First-principles data

Within r2SCAN, AsGaTeZn (space group Pmn21, #31) is found to have an ion-clamped dielectric constant (r²SCAN) of 9.93. Within r²SCAN+rVV10, AsGaS4 (space group I-4, #82) is found to have a calculated density of 3.25 g/cm³, an E_hull (compound itself excluded from the hull) of 64 meV atom⁻¹ and a cohesive energy of 3.41 eV per atom. As2Ge16Sb5Te9Zr16 (space group P2, #3) was studied in r2SCAN, where its net magnetization equals 0.0 μ_B/atom. Within PBEsol, emplectite (BiCuS2) is found to have a net magnetization of 0.0 μ_B/atom. Within r²SCAN+rVV10, RbYHf2O6 (space group P-31m) is found to have a net magnetization of 0.0 μ_B/atom. Within r2SCAN, orthorhombic perovskite O3PrTi is found to have a modulus of rigidity (G) of 68 GPa and a Young's modulus E of 182 GPa. The (001) surface of Sc4ZrC4 (space group I4/m) was studied in r2SCAN, where its work function Φ equals 3.8 eV. Within r²SCAN+rVV10, barium germanide (BaGe) (space group Cmcm, #63) is found to have a calculated density of 5.38 g/cm³, an E_hull (compound itself excluded from the hull) of -34 meV atom⁻¹, a cohesive energy of 3.89 eV per atom and an electronic DOS g(E_F) of 0.24 per eV per atom. Within r2SCAN, HgZnGe2O6 (space group C2/c) is found to have a formation energy of -1.5 eV per atom. Within r2SCAN, the (151) surface of Al5Ge (space group Cmmm) is found to have a surface energy per unit area of 0.8 J m⁻². orthorhombic Br3CsPb was studied in a fit to the RPA's screening (on r²SCAN's bands), where its reciprocal screening length equals 1.10 Å⁻¹. The (001) surface of Na2ThBr4Cl2 (space group P42/mnm) was studied in HSE06, as a correction to r²SCAN+rVV10, where its ionization energy (HSE06) equals 7.54 eV and its EA (HSE06) equals 2.29 eV. The (311) facet of lutetium niobium carbide (Lu6Nb2C7) (space group Fm-3m, #225) was studied in r2SCAN, where its surface energy per unit area equals 1.7 J m⁻². Within r2SCAN, MgPtSn (space group F-43m) is found to have a formation energy of -0.7 eV per atom. Within r2SCAN, lithium silver strontium fluoride (LiAg24Sr7F48) (space group Cmm2, #35) is found to have a calculated density of 5.13 g/cm³, an E_hull (compound itself excluded from the hull) of 63 meV atom⁻¹ and a cohesive energy of 3.59 eV per atom. palladium cadmium antimonide (PdCdSb) (space group F-43m, #216) was studied in r²SCAN with the RPA's correction, where its average E_f of a set of vacancies after RPA correction equals 1.28 eV. mercury telluride (HgTe) (space group Pa-3, #205) was studied in r²SCAN+rVV10, where its formation energy equals -0.1 eV per atom. In the lab, HgTe (F-43m) shows a formation enthalpy of -33.9 kJ/mol, or -0.176 eV/atom (298 K). barium platinum germanide (Ba2PtGe3) (space group P-62m, #189) (without spin polarization) was studied in r²SCAN+rVV10, where its calculated density equals 7.15 g/cm³, its cohesive energy equals 4.48 eV per atom and its electronic DOS g(E_F) equals 0.293 per eV per atom. Within r²SCAN+rVV10, potassium scandium telluride (KSc21Te32) (space group P2/m, #10) is found to have a calculated density of 5.17 g/cm³, an E_hull (compound itself excluded from the hull) of 51 meV atom⁻¹ and a cohesive energy of 4.53 eV per atom. hafnium titanium nitride (HfTi2N3) (space group P63/mmc, #194) was studied in r2SCAN, where its formation energy equals -1.9 eV per atom. CuGaW2O8 (space group C2/c) was studied in HSE06, where its net magnetization equals 0.0 μ_B/atom. barium indium telluride (BaIn2Te4) (space group Cccm, #66) was studied in r²SCAN+rVV10, where its atomic volume equals 38 Å^3/atom. Within r2SCAN, MgS10Sc8Si (space group P-1, #2) is found to have a net magnetization of 0.0 μ_B/atom. Within HSE06, AlSi2Te (space group P-3m1, #164) is found to have a calculated smallest direct band-gap energy E_g,dir of 1.94 eV and a calculated E_g (with SOC) of 1.34 eV.